Crystal	Symmetry	System	Functional	DOS near EF (about ±0.2 eV) [states/eV per atom]	Elastic strain energy [meV per atom]	Longitudinal stress in uniaxial tension (+) or compression (−) [GPa]
La2Cu2AlGa5	Amm2	-2.4% uniaxial strain along [001]	HSE06	0.312	3.296	-2.179